[r²SCAN ΔSCF on r²SCAN+rVV10 geometries] bare amorphous Al2O3, surface Al atom (bonded to 3 O, and to Cl of the adsorbate; 0.1 Å below the adsorbate-free surface's top heavy atom) beside reacted BCl3 (split into BCl2 (on Al and O) and Cl (on Al)), coverage 0.90 per nm² (remark: its lab check passed, but had no case like this; one small patch, and a learned potential made the glass; other products may be lower): ΔE_B(Al 2p3/2) relative to the substrate line = 0.66 eV, initial-state part of BE(Al 2p3/2) − BE(substrate Al 2p3/2) = 0.43 eV, final-state relaxation term in BE(Al 2p3/2) − BE(substrate Al 2p3/2) = 0.23 eV